Simulation summary

r²SCAN run on monoclinic AlCu₂Sr₂ in C2/c finished: ρλ along the worst axis = 37.0 ×10⁻¹⁶ Ω m²
r²SCAN run on tetragonal Al₂BiPd₉ in P4/mmm finished: ρλ along the worst axis = 17.6 ×10⁻¹⁶ Ω m²
r²SCAN run on orthorhombic Ag₅Mg₇Y in Imm2 finished: ρλ along the worst axis = 16.3 ×10⁻¹⁶ Ω m²
r²SCAN run on hexagonal IrSc₆Se₂ in P6̄2m finished: ρλ along the worst axis = 39.3 ×10⁻¹⁶ Ω m²
r²SCAN run on monoclinic N₄Sc₂YZr in P2/m finished: ρλ along the worst axis = 18.8 ×10⁻¹⁶ Ω m²
r²SCAN run on monoclinic AlMnPd₄ in C2/m finished: ρλ along the worst axis = 16.9 ×10⁻¹⁶ Ω m²
r²SCAN run on hexagonal AlCaSn in P6₃/mmc finished: ρλ along the worst axis = 144 ×10⁻¹⁶ Ω m²
r²SCAN run on monoclinic CaGe₂RhY in C2/m finished: ρλ along the worst axis = 52.9 ×10⁻¹⁶ Ω m²